First-principles data

compound  method  unsigned barrier strain [%]
Al3GaSb4 on GaSb at +0% strain, cation first  GGA-PBEsol  0.561